Computed values

compound & system & method & remark & ⁶⁷Zn quadrupole coupling C_Q (eQV_zz/h) [MHz] & quadrupolar asymmetry \\
\hline
non-crystalline InGaZnO4 formed by cooling at 270 kelvin per picosecond & Zn atom (bonded to 5 O; to 4 O without the defect; 2.97 Å from the defect) at interstitial H (charge -1; as H on metal; nearest metals Zn at 1.7 Å, Zn at 1.7 Å, Zn at 2.4 Å, Zn at 2.5 Å and Zn at 3.0 Å) & r²SCAN & such values missed their lab check; a learned potential made the glass; usually not the lowest form at this charge; the sign means little, as η is near 1 & -24.9 & 0.93 \\